Computed values

When an O atom (neighbours Ga at 1.83 Å (which has 4 O), Ga at 1.88 Å (4 O), In at 2.18 Å (6 O); 2.45 Å from the defect) at interstitial H (charge -1; as H on metal; nearest metals Ga at 1.5 Å, Ga at 2.6 Å, Ga at 2.9 Å, In at 2.9 Å and Ga at 3.0 Å) in indium gallium oxide (amorphous, 1 In per 1 Ga) is calculated with LAK ΔSCF on r2SCAN geometries (remark: not checked against measurements; a learned potential made the glass; usually not the lowest form at this charge; includes a lasting rearrangement of the glass; without the cell's charged background, about 0.2 eV higher per unit of positive charge), the O 1s XPS binding energy shift vs. the mean over O atoms in the defect-free film is -0.40 eV. We ran HSE06 ΔSCF on r2SCAN geometries on an O atom (neighbours In at 2.02 Å (which has 4 O), In at 2.10 Å (5 O), In at 2.12 Å (6 O); 3.16 Å from the defect) at an O vacancy (charge +2; the missing O was bonded to 2 In and 1 Ga; nearest metals Ga at 2.1 Å, In at 2.5 Å, In at 2.7 Å, In at 3.1 Å and In at 3.2 Å) in indium gallium oxide (amorphous, 3 In per 1 Ga) (remark: not checked against measurements; a learned potential made the glass; without the cell's charged background, about 0.2 eV higher per unit of positive charge) and found that its O 1s XPS binding energy shift vs. the mean over O atoms in the defect-free film is -0.36 eV. We ran r2SCAN ΔSCF on an O atom (bonded to 1 Si at 1.59 Å and 1 Ti at 1.88 Å with an angle of 148°; 3.2 Å from the defect's centre; 2.1 Å into the amorphous SiO2 from the electrode's outer plane) at O on N's site (in the electrode's outer plane) in a stack of TiN(001)/a-SiO2/TiN(001) stack with 1.7 extra O atoms per nm² (remark: atoms' shifts narrowly missed their lab check; one small model of the interface; the shift's zero is unsure by a few tenths of an eV) and found that its O 1s CLS vs. the mean BE 3–5.5 Å from the metal in defect-free a-SiO2 is -1.79 eV. When an O atom (neighbours Ga at 1.83 Å (which has 4 O), Ga at 1.89 Å (5 O), Ga at 1.93 Å (3 O); 3.0 Å from the defect) at an O vacancy (charge 0; the missing O was bonded to 3 Ga; nearest metals Ga at 1.5 Å, Ga at 1.6 Å, Ga at 2.3 Å, Ga at 3.4 Å and Ga at 3.4 Å) in gallium zinc oxide (amorphous, 5 Ga per 1 Zn) is calculated with HSE06 ΔSCF on r2SCAN geometries (remark: not checked against measurements; a learned potential made the glass), the O 1s XPS binding energy shift vs. the mean over O atoms in the defect-free film is -0.15 eV. We ran PBEsol ΔSCF on HSE06 geometries on an O atom (bonded to 1 Al at 1.74 Å and 1 Zr at 1.89 Å with an angle of 127°; bonded to the added Al; 0.5 Å into the orthorhombic Hf0.5Zr0.5O2 from the interface) at an O vacancy with 2 Al in place of Hf and Zr beside it (charge 0; 1.1 Å into the orthorhombic Hf0.5Zr0.5O2 from the interface) in a stack of o-Hf0.5Zr0.5O2(100) on a-SiO2 (remark: atoms' shifts narrowly missed their lab check; one small model of the interface; the alloy is an ordered stand-in) and found that its ΔEB(O 1s) relative to the mean defect-free o-Hf0.5Zr0.5O2 line is -0.77 eV, its initial-state part of the O 1s shift relative to the mean line inside the orthorhombic Hf0.5Zr0.5O2 without the defect is -1.15 eV and its final-state contribution to the O 1s core-level shift relative to the average line inside defect-free orthorhombic Hf0.5Zr0.5O2 is 0.38 eV. We ran r2SCAN ΔSCF on r2SCAN+rVV10 geometries on an O atom (bonded to C; O-C 1.14 Å; one of 3 alike) of intact adsorbed Mo(CO)6 on clean Pt(111) (coverage 0.94 × 10¹⁴ cm⁻²) (remark: not checked against measurements; at best metastable, as a reacted form is lower; a charge-transfer final state, so the main line may lie higher) and found that its O 1s XPS chemical shift (work function of the adsorbate-free surface added) from O bound to C in gas-phase molybdenum hexacarbonyl is -1.65 eV and its final-state (screening) part of the O 1s shift (relative to O bonded to C in gaseous hexacarbonylmolybdenum, after adding the adsorbate-free surface's work function) is -2.18 eV. When an O atom (neighbours Ga at 1.86 Å (which has 4 O), Ga at 1.89 Å (3 O), Zn at 1.91 Å (3 O); 2.85 Å from the defect) at an O vacancy with one H 3.8 Å away (charge -1; as H on metal; the missing O was bonded to 2 Ga and 1 Zn; the metals nearest to the vacant site are Zn at 1.7 Å, Ga at 1.8 Å, Zn at 2.1 Å, Zn at 2.4 Å and Zn at 2.8 Å) in gallium zinc oxide (amorphous, 1 Ga per 2 Zn) is calculated with HSE06 ΔSCF on r2SCAN geometries (remark: not checked against measurements; a learned potential made the glass; metals trap two of the electrons, and in HSE06 such forms are almost never as stable as charge +1; without the cell's charged background, about 0.2 eV higher per unit of positive charge), the O 1s XPS binding energy shift vs. the mean over O atoms in the defect-free film is 0.05 eV. When an O atom (of a hydroxyl; neighbours Zn at 2.00 Å (which has 3 O), Zn at 2.10 Å (4 O), Zn at 2.20 Å (5 O); H at 0.990 Å; 0.99 Å from the defect) at interstitial H (charge -1; as a hydroxyl; nearest metals Zn at 2.3 Å, Zn at 2.4 Å, Zn at 2.6 Å, Ga at 2.6 Å and Zn at 2.6 Å) in gallium zinc oxide (amorphous, 1 Ga per 5 Zn) is calculated with r2SCAN ΔSCF (remark: a learned potential made the glass; metals trap two of the electrons, and in HSE06 such forms are almost never as stable as charge +1; includes a lasting rearrangement of the glass; without the cell's charged background, about 0.2 eV higher per unit of positive charge), the O 1s XPS binding energy shift vs. the mean over O atoms in the defect-free film is 0.75 eV. When an O atom (bonded to 2 Si at 1.61 to 1.69 Å with an angle of 116°; 3.0 Å from the defect's centre; 0.4 Å into the amorphous SiO2 from the interface) at a Ge dangling bond (backed by two Si and one Ge) (charge -1; 1.0 Å into the Si0.75Ge0.25 from the interface) in a stack of SiO2 on the (001) surface of relaxed Si0.75Ge0.25 is calculated with HSE06 ΔSCF (remark: atoms' shifts narrowly missed their lab check; one small model of the interface; the alloy is an ordered stand-in), the ΔBE(O 1s) vs. the interior mean of defect-free amorphous SiO2 is -1.98 eV. When an O atom (of a hydroxyl; neighbours In at 2.10 Å (which has 5 O), Zn at 2.14 Å (4 O), Zn at 2.23 Å (4 O); H at 0.975 Å; 0.97 Å from the defect) at interstitial H (charge +1; as a hydroxyl; nearest metals Zn at 2.3 Å, Zn at 2.6 Å, In at 2.7 Å, Ga at 2.7 Å and Zn at 2.7 Å) in a-InGaZnO4 model prepared by cooling at 270 K/ps is calculated with LAK ΔSCF on r2SCAN geometries (remark: a learned potential made the glass; without the cell's charged background, about 0.2 eV higher per unit of positive charge), the O 1s XPS binding energy shift vs. the mean over O atoms in the defect-free film is 1.62 eV. When an O atom (bonded to 3 Hf at 2.05 to 2.14 Å; 0.4 Å from the defect's centre; 3.2 Å into the monoclinic HfO2 from the interface) at an O vacancy (charge +2; 3.5 Å into the monoclinic HfO2 from the interface) in a stack of amorphous SiO2 with a monoclinic HfO2(001) overlayer is calculated with HSE06 ΔSCF (remark: atoms' shifts narrowly missed their lab check; one small model of the interface; atoms move off their sites; the defect has rebonded away from its first site), the O 1s core-level shift (CLS) referenced to the mean binding energy within the m-HfO2 in the absence of the defect is 0.74 eV. We ran r2SCAN ΔSCF on an O atom (of a hydroxyl; neighbours In at 2.14 Å (which has 5 O), In at 2.17 Å (6 O); H at 0.966 Å; 0.97 Å from the defect) at interstitial H (charge +1; as a hydroxyl; nearest metals In at 2.8 Å, Zn at 2.8 Å, In at 2.9 Å, Ga at 3.4 Å and In at 3.7 Å) in In-Ga-Zn oxide (amorphous, 10:1:1 metal atomic ratio) (remark: a learned potential made the glass; includes a lasting rearrangement of the glass; without the cell's charged background, about 0.2 eV higher per unit of positive charge) and found that its O 1s XPS binding energy shift vs. the mean over O atoms in the defect-free film is 1.36 eV. When an O atom (bonded to C; O-C 1.13 Å) of intact adsorbed Mo(CO)6 on bare β-Si3N4(0001) (coverage 0.67 per nm²) is calculated with PBEsol ΔSCF on r2SCAN+rVV10 geometries (remark: not checked against measurements; the surface is metastable, as it has a lower form; at best metastable, as a reacted form is lower; less sure, as electrons probably drifted into a level that the hole pulls down), the core-level O 1s binding-energy shift relative to O bonded to C in gaseous hexacarbonylmolybdenum is -0.07 eV. We ran r2SCAN ΔSCF on an O atom (neighbours Zn at 1.95 Å (which has 4 O), Zn at 1.97 Å (4 O), In at 2.09 Å (6 O), In at 2.47 Å (5 O); 2.95 Å from the defect) at an O vacancy holding one H (charge +1; as H on metal; the missing O was bonded to 1 In and 2 Zn; nearest metals Zn at 1.7 Å, Zn at 1.9 Å, In at 2.2 Å, Zn at 3.3 Å and Zn at 3.5 Å) in indium zinc oxide (amorphous, 1 In per 1 Zn) (remark: not checked against measurements; a learned potential made the glass; without the cell's charged background, about 0.2 eV higher per unit of positive charge) and found that its O 1s XPS binding energy shift vs. the mean over O atoms in the defect-free film is 0.09 eV. We ran HSE06 ΔSCF on r2SCAN geometries on an O atom (neighbours Zn at 1.92 Å (which has 4 O), Ga at 1.95 Å (4 O), In at 2.19 Å (5 O), In at 2.46 Å (6 O); 2.85 Å from the defect) at an O vacancy (charge 0; the missing O was bonded to 1 In and 2 Ga; nearest metals Ga at 1.6 Å, In at 1.7 Å, Ga at 2.2 Å, Zn at 2.9 Å and In at 3.1 Å) in amorphous In-Ga-Zn oxide (In:Ga:Zn = 2:3:1) (remark: not checked against measurements; a learned potential made the glass) and found that its O 1s XPS binding energy shift vs. the mean over O atoms in the defect-free film is 0.48 eV. We ran PBEsol ΔSCF on HSE06 geometries on an O atom (bonded to 3 Hf at 2.02 to 2.29 Å; 2.1 Å from the defect's centre; 5.6 Å into the amorphous HfO2 from the other interface) at an O vacancy (charge +2; 5.8 Å into the amorphous HfO2 from the interface) in a stack of a-HfO2 on a-InGa3Zn2O8 (remark: atoms' shifts narrowly missed their lab check; one small model of the interface) and found that its ΔEB(O 1s) relative to the same atom in the defect-free system is 0.51 eV, its contribution of initial-state effects to the oxygen 1s XPS shift compared with the same atom without the defect is 0.54 eV and its screening part of the defect-induced O 1s core-level shift (same atom, with vs. without the defect) is -0.03 eV.